| Crystal | Space group | Method | Cell volume per atom [Å³/atom] |
|---|---|---|---|
| RuRhGa2 | Fm-3m | CHGNet 0.3.0 (machine-learned potential) | 14.0 |
| LaPt2Ag3 | P6/mmm | r²SCAN+rVV10 | 19.6 |